PBEsol predicts that KTlPb2Cl6 (R3) (+1% biaxial strain in the (10-10) plane) has an E_strain of 0.408 meV atom⁻¹ and a half-trace of the in-plane stress tensor (compression negative) of 0.198 GPa.
PET-OMat-S (machine-learned potential) gives SnGe2N4 (Imma, no. 74) (+1.5% biaxial strain in the (010) plane, other dimensions held) an E_strain of 7.413 meV atom⁻¹ and a half-trace of the in-plane stress tensor (compression negative) of 6.739 GPa.
PBEsol predicts that GeSi7 (P-43m, no. 215) (+1.2% uniaxial strain along [111]) has an E_strain of 1.551 meV atom⁻¹ and a uniaxial normal stress (compression negative) of 2.041 GPa.
MACE-MPA-0 (machine-learned potential) gives Al2GaN3 (P-3m1, no. 164) (+2% uniaxial strain along [11-20]) an E_strain of 4.096 meV atom⁻¹ and a uniaxial normal stress (compression negative) of 7.279 GPa.
PET-OMAD-S (machine-learned potential) predicts that TaLaBa2O6 (C2/m, no. 12) (-2% biaxial strain in the (001) plane) has an E_strain of 5.215 meV atom⁻¹ and a half-trace of the in-plane stress tensor (compression negative) of -2.741 GPa.
PBEsol predicts that RbSiH2 (C2, no. 5) (-1% biaxial strain in the (100) plane) has an E_strain of 0.280 meV atom⁻¹ and a half-trace of the in-plane stress tensor (compression negative) of -0.197 GPa.
vdW-DF-cx predicts that pyrochlore calcium pyrotantalate (-4.5% uniaxial strain along [111]) has an E_strain of 23.10 meV atom⁻¹ and a uniaxial normal stress (compression negative) of -12.66 GPa.
r2SCAN gives Hf2GeN (P63/mmc, no. 194) (+1.2% biaxial strain in the (0001) plane) (remark: doubtful) an E_strain of 2.614 meV atom⁻¹.
r2SCAN predicts that Bi2GeO5 (Cmc21) (+3% biaxial strain in the (001) plane, other dimensions held) has an E_strain of 14.05 meV atom⁻¹ and a half-trace of the in-plane stress tensor (compression negative) of 4.661 GPa.
PET-OMat-S (machine-learned potential) predicts that griceite (lithium fluoride) (+0.8% biaxial strain in the (110) plane) has an E_strain of 0.473 meV atom⁻¹ and a half-trace of the in-plane stress tensor (compression negative) of 1.111 GPa.
rVV10 predicts that sulfur (P3221, no. 154) (+3.6% shear strain between [1-100] and [11-20]) has an E_strain of 0.655 meV atom⁻¹ and a τ of 0.243 GPa.
r2SCAN predicts that SnTi2PbO6 (Amm2, no. 38) (+2.4% biaxial strain in the (001) plane) has an E_strain of 7.579 meV atom⁻¹ and a half-trace of the in-plane stress tensor (compression negative) of 3.691 GPa.
r2SCAN+D3(BJ) predicts that Hf2PtSe3STe2 (Cm) (+2% biaxial strain in the (001) plane) has an E_strain of 7.651 meV atom⁻¹ and a half-trace of the in-plane stress tensor (compression negative) of 2.368 GPa.
SevenNet-l3i5 (machine-learned potential) predicts that CaPdAg4 (F-43m) (+1% biaxial strain in the (111) plane) has an E_strain of 1.351 meV atom⁻¹ and a half-trace of the in-plane stress tensor (compression negative) of 1.063 GPa.
vdW-DF3-opt2 predicts that Ca2AsPS6 (R3, no. 146) (-0.5% biaxial strain in the (0001) plane) has an E_strain of 0.339 meV atom⁻¹ and a half-trace of the in-plane stress tensor (compression negative) of -0.437 GPa.
PET-OMAD-S (machine-learned potential) gives Hg2Mg2SSe3 (P3m1, no. 156) (-1% biaxial strain in the (10-10) plane) an E_strain of 0.971 meV atom⁻¹ and a half-trace of the in-plane stress tensor (compression negative) of -0.595 GPa.
PET-MAD-S 1.6 (machine-learned potential) gives Ni3AgAu2In6 (R-3) (+4.5% biaxial strain in the (0001) plane, other dimensions held) an E_strain of 39.23 meV atom⁻¹ and a half-trace of the in-plane stress tensor (compression negative) of 6.305 GPa.
SCAN gives PtHfSi (F-43m, no. 216) (+2% uniaxial strain along [001], other dimensions held) an E_strain of 5.918 meV atom⁻¹ and a uniaxial normal stress (compression negative) of 5.186 GPa.
r2SCAN predicts that ScCsS2 (P63/mmc, no. 194) (-4.5% uniaxial strain along [1-100], other dimensions held) has an E_strain of 15.83 meV atom⁻¹ and a uniaxial normal stress (compression negative) of -4.490 GPa.
r2SCAN+D3(BJ) predicts that CdI2-type hafnium diselenide (+2% uniaxial strain along [0001], other dimensions held) has an E_strain of 0.906 meV atom⁻¹ and a uniaxial normal stress (compression negative) of 0.631 GPa.
r2SCAN+D3(BJ)-ATM gives Li2RaGeSe4 (I-42m) (+0.8% biaxial strain in the (001) plane) an E_strain of 0.719 meV atom⁻¹ and a half-trace of the in-plane stress tensor (compression negative) of 0.543 GPa.
r2SCAN predicts that Sr2CAs2ClBr (Cm, no. 8) (-0.5% uniaxial strain along [010]) has an E_strain of 0.045 meV atom⁻¹ and a uniaxial normal stress (compression negative) of -0.099 GPa.
PET-OMat-S (machine-learned potential) gives MoW3 (Immm) (-1% biaxial strain in the (010) plane) an E_strain of 5.226 meV atom⁻¹ and a half-trace of the in-plane stress tensor (compression negative) of -5.238 GPa.
r2SCAN predicts that HfScYMgO6 (R3, no. 146) (-3.6% biaxial strain in the (0001) plane) has an E_strain of 36.33 meV atom⁻¹ and a half-trace of the in-plane stress tensor (compression negative) of -13.66 GPa.
r2SCAN predicts that NiCu3La6 (Amm2, no. 38) (+1% uniaxial strain along [010], other dimensions held) has an E_strain of 0.573 meV atom⁻¹ and a uniaxial normal stress (compression negative) of 0.678 GPa.
PET-OMat-S (machine-learned potential) gives BiAg2AsO6 (C2, no. 5) (+2.4% uniaxial strain along [100], other dimensions held) an E_strain of 4.361 meV atom⁻¹ and a uniaxial normal stress (compression negative) of 3.933 GPa.
r2SCAN gives CdBeSe2 (Cm, no. 8) (-0.75% biaxial strain in the (010) plane) an E_strain of 0.997 meV atom⁻¹ and a half-trace of the in-plane stress tensor (compression negative) of -0.961 GPa.
PBEsol gives 3C-silicon carbide (F-43m, no. 216) (+1.5% shear strain between [110] and [001]) an E_strain of 1.771 meV atom⁻¹ and a τ of 3.657 GPa.
WC predicts that wurtzite indium phosphide (P63mc, no. 186) (+0.75% uniaxial strain along [1-100]) has an E_strain of 0.369 meV atom⁻¹ and a uniaxial normal stress (compression negative) of 0.664 GPa.
PET-OMAD-S (machine-learned potential) gives beta-bismuth tetratitanate (+0.5% uniaxial strain along [010]) an E_strain of 0.217 meV atom⁻¹ and a uniaxial normal stress (compression negative) of 1.173 GPa.
PET-MAD-S 1.6 (machine-learned potential) gives Pb4SSe2Te (P4/mmm, no. 123) (+1% biaxial strain in the (001) plane) an E_strain of 2.181 meV atom⁻¹ and a half-trace of the in-plane stress tensor (compression negative) of 1.121 GPa.
PBEsol predicts that GaAlSrB2O7 (R3, no. 146) (-3% biaxial strain in the (0001) plane) has an E_strain of 13.86 meV atom⁻¹ and a half-trace of the in-plane stress tensor (compression negative) of -5.207 GPa.